KLiMnCl6 (P312, #149) was studied in HISS, where its largest spin moment on one atom equals 3.335 μB.

CuAl2-type AgIn2 (uniaxial [001] strain of -0.75%) was studied in HISS, where its calculated band gap equals 0.00 eV. As measured, unstrained AgIn2 (C16, I4/mcm) has a band gap of 0 eV (a metal, no gap).

Within HSE06+D3(BJ), PdNb2Se6 (C2/m, #12) ((100) plane strained biaxially by -1%) is found to have a calculated band gap of 0.00 eV.

Within MS0, CdRhCl6 (R-3) (remark: doubtful: it includes the strain energy of another functional's geometry) is found to have an energy of formation of -0.70 eV per atom.